| compound | symmetry | system | method | result |
|---|---|---|---|---|
| HfIr2TiY | I-4m2, No. 119 | fixed YTiNbIr2 cell | DFT (r2SCAN) | density of states within about 0.2 eV of the Fermi level 0.784 states/eV per atom; Drude plasma energy (mean over directions) 3.197 eV; Drude plasma energy (in the basal plane) 3.058 eV; Drude plasma energy (along c) 3.460 eV; resistivity times mean free path, ρλ (mean over directions) 16.30 10⁻¹⁶ Ω m²; resistivity times mean free path, ρλ (in the basal plane) 17.80 10⁻¹⁶ Ω m² |
| GaPtZn2 | P63/mmc, No. 194 | - | DFT (LDA) | density of states within about 0.2 eV of the Fermi level 0.215 states/eV per atom |
| Nb2Mo3 | R-3m | at 4 GPa | hybrid DFT (HSE06) | density of states within about 0.2 eV of the Fermi level 0.432 states/eV per atom |
| NiSbSc2 | Amm2, No. 38 | - | hybrid DFT (HSE06) | density of states within about 0.2 eV of the Fermi level 0.385 states/eV per atom; mean Fermi velocity 4.101 10⁵ m/s |
| CuNiV6 | Pm-3, No. 200 | - | DFT-PBEsol | density of states within about 0.2 eV of the Fermi level 1.554 states/eV per atom; shear modulus (Hill average) 96.13 GPa; Young's modulus (Hill average) 250.0 GPa; elastic constant C11 384.9 GPa; elastic constant C12 120.3 GPa; elastic constant C44 77.46 GPa |
| AgRu2W | Ama2, No. 40 | fixed WRu2Ir cell | r2SCAN+SOC | density of states within about 0.2 eV of the Fermi level 0.736 states/eV per atom |
| Ta2RhRu | P4/mmm | on the lattice of Ta2RhCo | DFT-PBEsol | density of states within about 0.2 eV of the Fermi level 0.890 states/eV per atom; mean Fermi velocity 4.525 10⁵ m/s; Drude plasma energy (mean over directions) 7.163 eV; Drude plasma energy (in the basal plane) 7.635 eV; Drude plasma energy (along c) 6.112 eV; resistivity times mean free path, ρλ (mean over directions) 5.813 10⁻¹⁶ Ω m² |
| L1₂-ordered AgPt3 | - | +2% strain along the [110] axis, no transverse cell relaxation | DFT-PBEsol | density of states within about 0.2 eV of the Fermi level 0.939 states/eV per atom; mean Fermi velocity 4.159 10⁵ m/s; energy relative to the unstrained cell 6.113 meV/atom; uniaxial stress, positive in tension 6.137 GPa |
| FePtSi2 | P4/mmm, No. 123 | - | WC | density of states within about 0.2 eV of the Fermi level 0.373 states/eV per atom; mean Fermi velocity 6.377 10⁵ m/s; spin polarisation near the Fermi level 8.77 %; largest spin moment on one atom 1.371 μB |
| AlSiSr | Cmcm, No. 63 | fixed CaAlSi cell | revTPSS | density of states within about 0.2 eV of the Fermi level 0.499 states/eV per atom |
| Al2AuNb | P4/mmm, No. 123 | fixed NbRhAl2 cell | DFT-PBEsol | density of states within about 0.2 eV of the Fermi level 0.367 states/eV per atom; mean Fermi velocity 5.665 10⁵ m/s; Drude plasma energy (mean over directions) 5.192 eV; Drude plasma energy (in the basal plane) 5.282 eV; resistivity times mean free path, ρλ (mean over directions) 12.89 10⁻¹⁶ Ω m²; resistivity times mean free path, ρλ (in the basal plane) 12.01 10⁻¹⁶ Ω m² |
| Ti3TaN | Pm-3m | on the lattice of Hf3TaN | SCAN | density of states within about 0.2 eV of the Fermi level 0.651 states/eV per atom |
| Fe3PtN | Pm-3m | - | LDA (VWN) | density of states within about 0.2 eV of the Fermi level 0.923 states/eV per atom; spin polarisation near the Fermi level -58.25 %; largest spin moment on one atom 2.395 μB |
| RuB | P-6m2 | +3.6% biaxial strain in the (11-20) plane | LAK | density of states within about 0.2 eV of the Fermi level 0.296 states/eV per atom; mean Fermi velocity 6.310 10⁵ m/s; energy relative to the unstrained cell 51.97 meV/atom; mean in-plane stress, positive in tension 21.29 GPa |
| TaW2B6 | R-3m | - | r2SCAN+SOC | density of states within about 0.2 eV of the Fermi level 0.287 states/eV per atom |
| Ca2NiRh3 | R-3m, No. 166 | +2% strain along the [1-100] axis, no transverse cell relaxation | r2SCAN+rVV10 | density of states within about 0.2 eV of the Fermi level 0.820 states/eV per atom; energy relative to the unstrained cell 4.368 meV/atom; uniaxial stress, positive in tension 4.104 GPa |